Simulation summary

freestanding (001)-oriented Hf0.5Zr0.5O2 thin film 6 cation layers thick, cut from the ferroelectric orthorhombic Pca2_1 phase, polar axis c, Hf and Zr in alternate planes, with 1 × (O replaced by NH) on each face per 26 Å² cell, faces named by its polarization as cut by LDA on r2SCAN+rVV10 geometries (remark: not checked against measurements; the film left that phase as it relaxed, and what it became depends on the search; sensitive to the arrangement of H) -> ΔE_vac (P+ surface minus P− surface) 0.31 eV
Pmn21-HfO2 (polar orthorhombic) as a freestanding (101) slab 6 cation layers thick, indexed on a 3.4 × 5.1 × 3.8 Å cell, 1×2 cell, with 1 × (O²⁻ added on the positive face and O²⁻ taken off on the negative face) per 52 Å² cell by HSE06 on r2SCAN+rVV10 geometries (remark: not checked against measurements; it may have no barrier to the lower form; only metastable) -> ΔE_vac (P+ surface minus P− surface) 0.64 eV
freestanding (101)-oriented ZrO2 thin film 7 cation layers thick, cut from the ferroelectric orthorhombic Pca2_1 phase, without surface passivation, polar axis along [001] by LDA on r2SCAN+rVV10 geometries (remark: not checked against measurements; it may have no barrier to the lower form; only metastable) -> ΔE_vac (P+ surface minus P− surface) -1.30 eV